First-principles data

Q: What does r2SCAN+rVV10 give for Nb2NiSe4S2 (C2/m)?
A: The interband part of Im ε(ω) at a photon energy of 3 eV is 9.0 and the interband part of Im ε(ω) at a photon energy of 5 eV is 11.